Calculations on α-Sn(2 1 1) with PBE yield an E_vac − E_F of 4.03 eV. As measured, Sn (I41/amd) has a work function of 4.5 eV.
With r²SCAN, we obtain for PbGeF6 (R-3, no. 148) a ΔE_f of -2.69 eV per atom.
With r²SCAN, we obtain for LaN (R3m, no. 160) a ΔE_f of -1.53 eV per atom. In experiments on LaN (Fm-3m), the formation enthalpy is -72 kcal/mol (298 K).
Calculations on GaSe doped to 10^16.5 cm⁻³ with zinc and grown at 900 °C with the anion chemical potential a fraction 1 of the way from the anion-poor to the anion-rich limit with VASP (PBEsol with hybrid band edges) (remark: in holes, at the solubility limit) yield a log₁₀ of the upper limit on doping in cm⁻³ of 15.69.
With the learned potential PET-MAD, at its own relaxed structure and not DFT's, we obtain for BaLa2C6 (Fmmm, no. 69) a mean atomic volume of the MLFF-optimized structure of 19.27 A^3/atom, an E_f (MLIP energies, MLIP-relaxed geometries) of -0.265 eV per atom and a machine-learned force field energy above the hull of competing phases at MLFF-optimised geometries of -6 meV per atom.
Calculations on La4NiBe (Amm2, no. 38) with r²SCAN yield a magnetic moment of 0.12 μB/atom.
Calculations on Tl3SbO3 (P213) with r²SCAN+rVV10 yield a density of 8.38 g/cc, an E_compound − E_competing phases of 42 meV per atom and a cohesive energy per atom of 3.61 eV per atom.
With r²SCAN+rVV10, we obtain for Ruddlesden-Popper Ba2SnO4 a computed E_g of 3.51 eV.
With r²SCAN, we obtain for the (11-22) surface of Zr5Ga4 (P63/mcm) an E_vac − E_F of 3.96 eV.
With r²SCAN, we obtain for CaMn4Al8H (I4/mmm, no. 139) a density of 3.88 g/cc, a cohesive energy per atom of 3.54 eV per atom and a density of states at the Fermi level of 0.326 per eV per atom.
With r²SCAN, we obtain for the (101) surface of Y2AlSi2 (Immm) a surface energy γ of 1.46 J/m^2.
With r²SCAN, we obtain for Lu6WO12 (R-3, no. 148) a density of 9.76 g/cc, an E_compound − E_competing phases of -10 meV per atom and a cohesive energy per atom of 7.18 eV per atom.
With r²SCAN+rVV10, we obtain for half-Heusler LuNiSb (F-43m) a density of 9.91 g/cc, an E_compound − E_competing phases of -156 meV per atom and a cohesive energy per atom of 5.07 eV per atom.
Calculations on La3Ac2Ni6Si6 (I4/mmm) with r²SCAN+rVV10 yield a magnetic moment of 0.00 μB/atom.
With HSE (25% exact exchange in Si, 33% in Ge) defect energies with mass action, we obtain for gallium-doped germanium grown at 650 °C with a dopant concentration of 10^20.1 cm⁻³ (remark: an upper limit) a log₁₀(compensating charge density/cm⁻³) of 12.
With r²SCAN, we obtain for YFe2B2 (I4/mmm, no. 139) a density of 6.19 g/cc, an E_compound − E_competing phases of 39 meV per atom, a cohesive energy per atom of 5.51 eV per atom and a density of states at the Fermi level of 0.33 per eV per atom.
With r²SCAN, we obtain for ThNi2Si2 (I4/mmm) a ΔE_f of -0.86 eV per atom.
Calculations on TiPtAl3 (I4/mmm, no. 139) with r²SCAN yield a largest atomic magnetic moment of 0.59 μ_B, a magnetization of 0.00 T, a magnitude of the spin polarization at the Fermi level of 0.0 % and an E(lowest non-FM order) − E(FM) of -29 meV per magnetic atom.
Calculations on RhAsO4(1 0 0) (I41md, no. 109) with r²SCAN+rVV10 yield a valence band maximum below the vacuum level of 6.54 eV.
Calculations on Ba2Zn(BO3)2 (R-3m, no. 166) with r²SCAN yield a magnetic moment of 0.00 μB/atom.
With learned potential, on a structure that it relaxed and DFT didn't, we obtain for Cr23C6-type Co23B6(1 1 1) an E_ads(N) from an ML potential on its own relaxed geometry without DFT relaxation of -0.89 eV, an E_ads(O) from an ML potential on its own relaxed geometry without DFT relaxation of -0.50 eV and a nitrogen adsorption energy minus oxygen adsorption energy from a machine-learning force field (MLFF), on an MLFF-optimised structure not optimised by DFT of -0.39 eV.
Calculations on Ba2CdAs2 (Pmmn, no. 59) with r²SCAN yield a magnetic moment of 0.00 μB/atom.
Calculations on beta-SrNH(0 0 1) with r²SCAN+rVV10 yield a surface energy γ of 0.57 J/m^2.
With r²SCAN, we obtain for L12 Pd3Sn a density of 11.33 g/cc, an E_compound − E_competing phases of -49 meV per atom, a cohesive energy per atom of 4.37 eV per atom and a density of states at the Fermi level of 0.21 per eV per atom.